RhGaSb2O8 [Imm2, no. 44]
functional: r2SCANh
calculated smallest direct gap: 2.08 eV
ρ: 6.94 g/cm^3
energy relative to the most stable decomposition products: 3 meV atom⁻¹

K2CuFe2S4H [Aem2, no. 39]
functional: HSE06
calculated smallest direct gap: 2.55 eV

PtTiF7 [C2/c]
functional: HSE06+D3
calculated smallest direct gap: 2.73 eV
ρ: 5.14 g/cm^3

GaSbO3 [R-3, no. 148]
functional: r2SCAN+rVV10
calculated smallest direct gap: 3.61 eV

Ba2Sb2Te5 [P21/c, no. 14]
functional: r²SCAN
calculated smallest direct gap: 1.18 eV
calculated E_g^SOC: 0.76 eV

Rb4SeS3 [Cmmm, no. 65]
functional: HSE06
calculated smallest direct gap: 2.47 eV
calculated E_g^SOC: 2.36 eV

BiGeSe4 [P-1]
functional: r2SCAN+rVV10
calculated smallest direct gap: 1.27 eV

ZnK2Sb2Te5 [P21/m, no. 11]
functional: HSEsol
calculated smallest direct gap: 1.71 eV
calculated E_g^SOC: 1.24 eV
ρ: 4.90 g/cm^3
energy relative to the most stable decomposition products: 29 meV atom⁻¹

Mn2CrCa2P2O2 [I4/mmm, no. 139]
functional: HSE06
calculated smallest direct gap: 0.89 eV

Mn2Zn4Ba2As2Te5 [I-4m2, no. 119]
functional: HSE06
calculated smallest direct gap: 1.37 eV
calculated E_g^SOC: 1.24 eV

LiAl(SeO4)2 [C2]
functional: HSE06
calculated smallest direct gap: 6.15 eV

Zn2BeSe3 [Cmc21]
functional: HSE06
calculated smallest direct gap: 3.26 eV
calculated E_g^SOC: 3.12 eV

Cu2VO5 [P-1]
functional: r²SCAN
calculated smallest direct gap: 0.30 eV

NaLi2Ti3H3F18 [P1]
functional: r2SCAN0
calculated smallest direct gap: 7.99 eV
ρ: 2.57 g/cm^3
energy relative to the most stable decomposition products: 43 meV atom⁻¹

V2IrO5 [P1, no. 1]
functional: r2SCAN+U
calculated smallest direct gap: 0.61 eV

CdBiLaO2F4 [I4mm, no. 107]
functional: r2SCAN+rVV10
calculated smallest direct gap: 1.60 eV

CdMg3S4 [P-43m, no. 215]
functional: HSE06
calculated smallest direct gap: 3.77 eV

In3Te4I [C2, no. 5]
functional: HSE06
calculated smallest direct gap: 1.64 eV

MgScZrN3 [Cmcm]
functional: HSE06
calculated smallest direct gap: 1.56 eV
calculated E_g^SOC: 1.26 eV

FeCaAs2 [P21/m, no. 11]
functional: r²SCAN
calculated smallest direct gap: 0.17 eV
calculated E_g^SOC: 0.00 eV

strontium dioxide [I4/m, no. 87]
functional: r²SCAN
calculated smallest direct gap: 3.49 eV

Fe5Cu2Ag2NaSe10 [P2, no. 3]
functional: HSE06
calculated smallest direct gap: 1.72 eV
calculated E_g^SOC: 1.63 eV

NaKCsSb [P-3m1, no. 164]
functional: HSEsol
calculated smallest direct gap: 1.02 eV
calculated E_g^SOC: 0.84 eV
ρ: 3.27 g/cm^3
energy relative to the most stable decomposition products: 0 meV atom⁻¹

AuF4 [Fdd2, no. 43]
functional: HSE06+D3
calculated smallest direct gap: 2.12 eV
ρ: 6.54 g/cm^3
energy relative to the most stable decomposition products: 63 meV atom⁻¹